DFT results

When a P_{As} center (next to 6 Cr and 3 Pd) in PdCrAs (P-62m, #189) (16.7% P-doped) is calculated with DFT-r2SCAN, the density of states within about 0.4 eV of the Fermi level is 0.233 states/eV per atom, the spin polarisation near the Fermi level is 18.25 %, the net spin moment of the cell is 18.9 μB and the largest spin moment on one atom is 3.168 μB.
We ran SevenNet-0 (machine-learned potential) on a Si_{Sn}[0] center (site 5 of 6) in Sn6GeSi5 (Pm, #6) (24-atom host supercell, chemical potentials taken from the elemental phases) and found that its defect formation energy is 0.00 eV.
We ran DFT-HSE06 on YLaO4 (Cm, #8) and found that its energy of formation is -3.01 eV per atom.
We ran DFT-HSE06 on a neutral Pd-on-Ag antisite (next to 3 Ag, 8 Au and 1 Pd) in PdAu7Ag4 (P-1) (24-atom cell, from the pure elements) (remark: doubtful: it includes the strain energy of another functional's geometry) and found that its defect formation energy is -0.25 eV.